{"formula": "MgCuP", "sg": "P4/nmm", "xc": "BEEF-vdW", "lowest optical phonon at the zone centre (negative if imaginary) [cm⁻¹]": 115.3}
{"formula": "Mo3C2", "sg": "P4/mbm", "case": "on the lattice of Mo3B2", "xc": "DFT (r2SCAN)", "density of states within about 0.2 eV of the Fermi level [states/eV per atom]": 0.749}
{"formula": "tetragonal Pt2YGe2", "sg": "P4/nmm", "case": "pressurized to 9 GPa", "xc": "hybrid DFT (HSE06)", "density of states within about 0.2 eV of the Fermi level [states/eV per atom]": 0.346}
{"formula": "tetragonal Bi2Zn2Ba", "sg": "I4/mmm", "case": "uniaxially strained by +0.5% along [110]", "xc": "WC", "theoretical band gap [eV]": 0.00}